First-principles data

H2O adsorbed on the α-cristobalite SiO2 (101) surface with 2.4 OSiMe3 nm⁻² and 2.4 OH nm⁻², molecular adsorbate, areal density 0.61 nm⁻² by ωB97M-V//r²SCAN+rVV10 (remark: not checked against measurements; one of several forms of this termination) → adsorption energy E_ads (negative = exothermic) -0.75 eV